{"formula": "TiWN2", "sg": "P3m1", "case": "(11-20) surface, 7.6 Å film", "xc": "r²SCAN", "electronic density of states near the Fermi level (within about 0.2 eV) [states/eV per atom]": 0.425}